| compound | space group | system | functional | remark | uniaxial stress (tension positive) [GPa] |
|---|---|---|---|---|---|
| Mg3ZnO4 | R-3m | -0.5% uniaxial strain along [0001] | DFT-PBE | doubtful | -1.135 |
| rhombohedral KLaTe2 | R-3m | under uniaxial strain of -3% in the [1-100] direction, other dimensions fixed | DFT-PBEsol | - | -1.703 |
| β-Sn3N4 | P63/m | under uniaxial strain of -4.5% in the [0001] direction, other dimensions fixed | DFT-PBEsol | - | -13.00 |
| orthorhombic Co2PtPd | Cmmm | -2% [001] uniaxial strain | EAM (force field) | - | -3.847 |
| orthorhombic Pb3CdSeTe3 | Pmmm | -2.4% [010] uniaxial strain | DFT-PBE | - | -2.861 |
| orthorhombic W2Rh3Co3 | Amm2 | +3% [001] uniaxial strain | SevenNet-l3i5 (machine-learned potential) | - | 4.289 |
| orthorhombic ordered Sn0.25Ge0.25Si0.5O2 | Cmm2 | under uniaxial strain of -3% in the [100] direction, other dimensions fixed | DFT-PBE | - | -15.80 |
| orthorhombic CaZn2Cu3 | Cmmm | +3% [100] uniaxial strain | DFT-PBEsol | - | 2.519 |